At the MACE-MPA-0 (machine-learned potential) level, monoclinic NiPt₂Ru₃ (C2/m) (remark: without LO-TO splitting) shows a highest Γ-point phonon frequency of 208 cm⁻¹. According to PET-MAD-S 1.6 (machine-learned potential), triclinic GeHf₂In₄O₁₂ (P1) (remark: without LO-TO splitting) has a highest Γ-point phonon frequency of 761 cm⁻¹. According to PET-OMAD-S (machine-learned potential), monoclinic Al₂Ca₃In₄ (C2/m) (remark: without LO-TO splitting) has a highest Γ-point phonon frequency of 260 cm⁻¹. At the PET-OMat-S (machine-learned potential) level, rhombohedral Ga₂Ni₃Se₂ (R3̄m) (remark: without LO-TO splitting) shows a highest Γ-point phonon frequency of 358 cm⁻¹. At the MACE-MPA-0 (machine-learned potential) level, Mg6Se5S (P-62m) (remark: without LO-TO splitting) shows a highest Γ-point phonon frequency of 337 cm⁻¹. At the PET-OMat-S (machine-learned potential) level, hexagonal GeHf₃Si₂Zr₃ (P6̄2m) (remark: without LO-TO splitting) shows a highest Γ-point phonon frequency of 320 cm⁻¹. At the MACE-MPA-0 (machine-learned potential) level, tetragonal CIr₂Ni₄Sn₂ (P4/mmm) (remark: without LO-TO splitting) shows a highest Γ-point phonon frequency of 593 cm⁻¹. At the PET-OMat-S (machine-learned potential) level, tetragonal AuRhScSn (I4̄m2) (remark: without LO-TO splitting) shows a highest Γ-point phonon frequency of 214 cm⁻¹. According to PET-OMAD-S (machine-learned potential), orthorhombic BaBi₄CaHg₂ (Imma) (remark: without LO-TO splitting) has a highest Γ-point phonon frequency of 138 cm⁻¹. According to optB88-vdW, filled β-cristobalite-type CsN₂Ta (remark: without LO-TO splitting) has a highest Γ-point phonon frequency of 1118 cm⁻¹. According to PET-OMat-S (machine-learned potential), Ga4Se3S2 (C2/m) (remark: without LO-TO splitting) has a highest Γ-point phonon frequency of 281 cm⁻¹. At the SevenNet-0 (machine-learned potential) level, orthorhombic CuLu₂N₃ (Immm) (remark: without LO-TO splitting) shows a highest Γ-point phonon frequency of 715 cm⁻¹.